First-principles data

barium uranium telluride BaUTe₄ in C2/m / MACE-MPA-0 (machine-learned potential) / volume: 35 Å³/atom
cesium tantalum bromide Cs₂TaBr₆ in P-3m1 / GGA-PBEsol / volume: 33 Å³/atom
Y₂CBr₂ in C2/m / HSE06+D3 / volume: 24 Å³/atom
Ta4Mo in I4/m / r2SCAN+D3(BJ) / volume: 17 Å³/atom
V-Cr-Al compound V₃Cr₂Al₂ in R-3m / r²SCAN (remark: doubtful) / volume: 14 Å³/atom
TiSb4 in Cmmm / SevenNet-0 (machine-learned potential) / volume: 26 Å³/atom
zirconium titanium germanide Zr₂TiGe₂ in P4/mbm / r2SCAN+SOC / volume: 18 Å³/atom
titanium molybdenum carbide Ti₃Mo₂C₅ in C2/m / HSEsol / volume: 10 Å³/atom